Simulation summary

| Crystal | Symmetry | Functional | Calculated smallest direct band-gap energy E_g,dir [eV] | Calculated band gap in the presence of spin-orbit coupling [eV] | Calculated spin-orbit-corrected direct band-gap energy [eV] |
|---|---|---|---|---|---|
| RaLa2H8 | Immm | HSE | 2.93 | 2.47 | 2.93 |